DFT results

Pd2Cu3Zn3 (Pmmm, orthorhombic); DFT-r2SCAN; DOS at EF: 0.32 per eV per atom
ScTi2AuN (P4/mmm, tetragonal); DFT-r2SCAN; DOS at EF: 0.28 per eV per atom
MgMnNi2C (P4/mmm, tetragonal); DFT-r2SCAN; DOS at EF: 0.31 per eV per atom
Rh2InSn (P4/mmm); DFT-r2SCAN; DOS at EF: 0.44 per eV per atom
Cu5Au6As (Immm, orthorhombic); DFT-r2SCAN; DOS at EF: 0.28 per eV per atom
BaPdZn11 (C2/m, monoclinic); DFT-r2SCAN; DOS at EF: 0.41 per eV per atom
SrLaPd4Sn2 (P-6m2, hexagonal); DFT-r2SCAN; DOS at EF: 0.54 per eV per atom
VNi9In2 (P4/mmm); DFT-r2SCAN; DOS at EF: 0.55 per eV per atom
Mg8Zr (I4/mmm, tetragonal); DFT-r2SCAN; DOS at EF: 0.55 per eV per atom
Sc7RhCl12 (R-3); DFT-r2SCAN; DOS at EF: 0.18 per eV per atom
Nb3VMn8 (P1); DFT-r2SCAN; DOS at EF: 0.81 per eV per atom
La4Bi2PTe (P2/m, monoclinic); r2SCAN+rVV10; DOS at EF: 0.31 per eV per atom